DFT results

Task: estimate the r2SCAN+D3 result for double perovskite Sr2AlNbO6.
Answer: static dielectric constant κ 24
In experiments on it, the static permittivity is 19 (ceramic, at 8.3 GHz, sintered in oxygen).